DFT (LDA) predicts that NaTl-type LiCd (Fd-3m) has a D(E) averaged from about 0.2 eV below to about 0.2 eV above E_F of 0.328 states/eV per atom and an average electron speed at the Fermi level of 10.29 10⁵ m/s. DFT (r2SCAN) gives Li2NbBiSe6 (R-3) (P = 3 GPa) a D(E) averaged from about 0.2 eV below to about 0.2 eV above E_F of 0.497 states/eV per atom. DFT (LDA) gives LiPtAuGa (F-43m) a D(E) averaged from about 0.2 eV below to about 0.2 eV above E_F of 0.320 states/eV per atom and an average electron speed at the Fermi level of 10.25 10⁵ m/s. PBE+D3(BJ) predicts that SnSSe (P-6m2) has a D(E) averaged from about 0.2 eV below to about 0.2 eV above E_F of 0.418 states/eV per atom. DFT (LDA) predicts that ZrWS4 (P2/m) (at 1.5 GPa) has a D(E) averaged from about 0.2 eV below to about 0.2 eV above E_F of 0.511 states/eV per atom. WC predicts that Ru3ZrN4 (C2/m) has a D(E) averaged from about 0.2 eV below to about 0.2 eV above E_F of 0.574 states/eV per atom. DFT (r2SCAN) predicts that CoNiSi (Amm2) (using the PtNiSi cell parameters) has a D(E) averaged from about 0.2 eV below to about 0.2 eV above E_F of 0.539 states/eV per atom, a spin polarisation of the electronic states near the Fermi level of -61.90 % and a largest local spin magnetic moment μ_spin of 1.805 μB. DFT (r2SCAN) gives hexagonal WC (P-6m2) (+3% biaxial strain in the (0001) plane) a D(E) averaged from about 0.2 eV below to about 0.2 eV above E_F of 0.156 states/eV per atom, an average electron speed at the Fermi level of 5.176 10⁵ m/s, a strain energy per atom of 49.19 meV per atom and an average in-plane stress (tensile positive) of 24.04 GPa. LAK predicts that Ti4CoAlN2 (P-6m2) (at 4.5 GPa) has a D(E) averaged from about 0.2 eV below to about 0.2 eV above E_F of 0.724 states/eV per atom. DFT-PBEsol gives Hf2Nb2CrN5 (R3m) (-3% biaxial strain parallel to (0001)) a D(E) averaged from about 0.2 eV below to about 0.2 eV above E_F of 0.319 states/eV per atom, a largest local spin magnetic moment μ_spin of 2.127 μB, a strain energy per atom of 30.83 meV per atom and an average in-plane stress (tensile positive) of -16.20 GPa. DFT-PBEsol gives La2TiScO6 (P4/mmm) a D(E) averaged from about 0.2 eV below to about 0.2 eV above E_F of 0.374 states/eV per atom. rSCAN predicts that PdHgPb4 (I422) has a D(E) averaged from about 0.2 eV below to about 0.2 eV above E_F of 0.394 states/eV per atom.